rev-vdW-DF2 predicts that chalcopyrite ZnGeAs2 [I-42d] has a net magnetic moment μ of 0.00 μB/atom.
DFT-r2SCAN gives Ca2Co3Zn6Al8 [R-3m] a net magnetic moment μ of 0.00 μB/atom.
DFT-r2SCAN gives GdAu6Cd [Fm-3m] a net magnetic moment μ of 0.00 μB/atom.
DFT-r2SCAN gives PdPtCuZn [P4/mmm] a net magnetic moment μ of 0.00 μB/atom.